ZnPt5Mg6 in P2/m
functional: r2SCAN meta-GGA
ρλ along the worst axis: 21.8 ×10⁻¹⁶ Ω m²

Pd4Hf3P3 in Pnma
functional: r2SCAN meta-GGA
ρλ along the worst axis: 44.8 ×10⁻¹⁶ Ω m²

ZnRu5Nb4 in P4/mmm
functional: r2SCAN meta-GGA
ρλ along the worst axis: 62.9 ×10⁻¹⁶ Ω m²
transport spin polarisation: -2 %

Pd2RhY3 in P4/mmm
functional: r2SCAN meta-GGA
ρλ along the worst axis: 12.1 ×10⁻¹⁶ Ω m²

Cu5PtY6 in Cmmm
functional: r2SCAN meta-GGA
ρλ along the worst axis: 14.9 ×10⁻¹⁶ Ω m²

Sr2Pt4CuSn3 in P-4m2
functional: r2SCAN meta-GGA
ρλ along the worst axis: 27.2 ×10⁻¹⁶ Ω m²

NiPtSn in P21/m
functional: r2SCAN meta-GGA
ρλ along the worst axis: 13.9 ×10⁻¹⁶ Ω m²
transport spin polarisation: 14 %

Ba5Si3 in P4/ncc
functional: r2SCAN meta-GGA
ρλ along the worst axis: 242 ×10⁻¹⁶ Ω m²
transport spin polarisation: 33 %

Ga2PdY8 in C2/m
functional: r2SCAN meta-GGA
ρλ along the worst axis: 41.1 ×10⁻¹⁶ Ω m²

Na2Rh3O6 in C2/m
functional: r2SCAN meta-GGA
ρλ along the worst axis: 466 ×10⁻¹⁶ Ω m²
transport spin polarisation: -98 %

CuNi12Ge3 in P4/mmm
functional: r2SCAN meta-GGA
ρλ along the worst axis: 26.3 ×10⁻¹⁶ Ω m²
transport spin polarisation: 8 %

In3Sb in P63/mmc
functional: r²SCAN+rVV10
ρλ along the worst axis: 23.2 ×10⁻¹⁶ Ω m²